{"compound": "Li2PdO2", "space_group": "Immm", "system": "vacant Li site (VLi)", "method": "r2SCAN with HSE06 band edges", "remark": "further charges may be stable", "number of unpaired electrons per defect of charge 0": 1, "number of unpaired electrons per defect of charge -1": 0.00}
{"compound": "CuHg2AlTe4", "space_group": "Pmn21", "system": "Cu-on-Al antisite (CuAl)", "method": "r2SCAN+rVV10 with HSE06 band edges", "number of unpaired electrons per defect of charge -1": 1, "number of unpaired electrons per defect of charge -2": 0.00}
{"compound": "stannite Ag2CdGeSe4", "system": "Ge-on-Cd antisite (GeCd)", "method": "r2SCAN+rVV10 with HSE06 band edges", "number of unpaired electrons per defect of charge +2": 0.00, "number of unpaired electrons per defect of charge +1": 1, "number of unpaired electrons per defect of charge 0": 0.00}
{"compound": "Sr5Ti2N6", "space_group": "C2/c", "system": "interstitial N", "method": "r2SCAN with HSE06 band edges", "number of unpaired electrons per defect of charge 0": 1, "number of unpaired electrons per defect of charge -1": 0.00, "number of unpaired electrons per defect of charge -3": 0.00}
{"compound": "KLaS2", "space_group": "R-3m", "system": "Mg substitutional on La (MgLa)", "method": "r2SCAN+rVV10 with HSE06 band edges", "number of unpaired electrons per defect of charge +3": 0.00, "number of unpaired electrons per defect of charge +1": 0.00, "number of unpaired electrons per defect of charge 0": 1, "number of unpaired electrons per defect of charge -1": 0.00}
{"compound": "MgBe2S3", "space_group": "Cc", "system": "vacant S site (VS), Wyckoff site 4a, x = 0.36, y = 0.23, z = 0.63", "method": "r2SCAN with HSE06 band edges", "remark": "further charges may be stable", "number of unpaired electrons per defect of charge +2": 0.00, "number of unpaired electrons per defect of charge +1": 1, "number of unpaired electrons per defect of charge 0": 0.00}
{"compound": "monoclinic LaTaO4", "system": "La-on-Ta antisite (LaTa)", "method": "r2SCAN with HSE06 band edges", "remark": "further charges may be stable", "number of unpaired electrons per defect of charge 0": 0.00, "number of unpaired electrons per defect of charge -1": 1, "number of unpaired electrons per defect of charge -2": 0.00}
{"compound": "PtS", "space_group": "P42/m", "system": "V on Pt's site, site 2c at 0 0.5 0", "method": "r2SCAN with HSE06 band edges", "remark": "further charges may be stable", "number of unpaired electrons per defect of charge +1": 2}
{"compound": "ZnTe", "system": "Te-on-Zn antisite (TeZn)", "method": "r2SCAN+rVV10 with HSE06 band edges", "number of unpaired electrons per defect of charge +2": 0.00, "number of unpaired electrons per defect of charge +1": 1, "number of unpaired electrons per defect of charge 0": 0.00, "number of unpaired electrons per defect of charge -1": 1, "number of unpaired electrons per defect of charge -2": 0.00}
{"compound": "LiSi2N3", "space_group": "Cmc21", "system": "Si-on-Li antisite (SiLi)", "method": "r2SCAN with HSE06 band edges", "number of unpaired electrons per defect of charge +3": 0.00, "number of unpaired electrons per defect of charge +2": 1, "number of unpaired electrons per defect of charge +1": 0.00, "number of unpaired electrons per defect of charge 0": 1, "number of unpaired electrons per defect of charge -1": 0.00, "number of unpaired electrons per defect of charge -2": 1}
{"compound": "Sr2NbN3", "space_group": "C2/c", "system": "interstitial Sr (Sr_i)", "method": "r2SCAN with HSE06 band edges", "remark": "further charges may be stable", "number of unpaired electrons per defect of charge +2": 0.00, "number of unpaired electrons per defect of charge +1": 1, "number of unpaired electrons per defect of charge 0": 0.00}
{"compound": "Y2WO6", "space_group": "P212121", "system": "W on Y's site, site 4a at 0.02 0.1 0.47", "method": "r2SCAN with HSE06 band edges", "number of unpaired electrons per defect of charge -3": 0.00}
{"compound": "YBi(PO4)2", "space_group": "I-4m2", "system": "Zr substitutional on Y (ZrY)", "method": "r2SCAN with HSE06 band edges", "number of unpaired electrons per defect of charge +1": 0.00, "number of unpaired electrons per defect of charge 0": 1, "number of unpaired electrons per defect of charge -1": 0.00}
{"compound": "Sb2(SO4)3", "space_group": "P21/c", "system": "Zr substitutional on Sb (ZrSb), 4e site (0.12, 0.2, 0.44)", "method": "r2SCAN with HSE06 band edges", "number of unpaired electrons per defect of charge +1": 0.00, "number of unpaired electrons per defect of charge 0": 1, "number of unpaired electrons per defect of charge -1": 2}
{"compound": "Ca2ZrTiSi2O10", "space_group": "P-1", "system": "Al substitutional on Zr (AlZr)", "method": "r2SCAN with HSE06 band edges", "number of unpaired electrons per defect of charge +1": 0.00, "number of unpaired electrons per defect of charge 0": 1, "number of unpaired electrons per defect of charge -1": 0.00}
{"compound": "spinel Y2ZnSe4", "system": "Se-on-Zn antisite (SeZn)", "method": "r2SCAN+rVV10 with HSE06 band edges", "remark": "further charges may be stable", "number of unpaired electrons per defect of charge +2": 0.00, "number of unpaired electrons per defect of charge +1": 1, "number of unpaired electrons per defect of charge 0": 0.00}